Simulation summary

LiRh5In6 [Pmmn], (213) surface | r2SCAN+rVV10 | work function 4.56 eV
Nd3SbTe3 [P213] | HSE06 (remark: 4f levels left out) | computed band gap 0.99 eV
Be3TaN3 [P63/mmc] | r²SCAN | shear modulus 222 GPa | Young's modulus 521 GPa
Hf3C2S2 [R-3m] | r²SCAN | bulk modulus 67 GPa
Sc3O4F [Pnma] | r²SCAN | bulk modulus 145 GPa
Zr2VMnGe2 [P-4m2], (112) surface | r²SCAN | work function 3.91 eV
Rb2HfO3 [Cmcm] | r²SCAN | hole self-trapping energy 0.76 eV | depth of the self-trapped hole's level 2.35 eV
(311)-oriented Ba2GaTaO6 surface [Fm-3m] | r²SCAN | ionization energy 5.05 eV